Calculations on an O atom (neighbours Zn at 1.99 Å (which has 4 O), In at 2.15 Å (4 O), In at 2.18 Å (5 O), In at 2.34 Å (6 O); 1.94 Å from the defect) at an O vacancy (charge +2; the missing O was bonded to 2 In and 2 Zn; nearest metals Zn at 2.0 Å, In at 2.2 Å, In at 2.5 Å, Zn at 2.6 Å and Ga at 3.1 Å) in non-crystalline InGaZnO₄ with r2SCAN (remark: not checked against measurements; a learned potential made the glass; includes a lasting rearrangement of the glass; without the cell's charged background, about 0.2 eV higher per unit of positive charge; with the core hole its sign may differ) yield an O 1s binding energy shift in the initial-state approximation, relative to the O mean in the pristine film of 0.63 eV and a ΔEB(O 1s, initial state) with respect to the same site in the defect-free cell of 1.14 eV.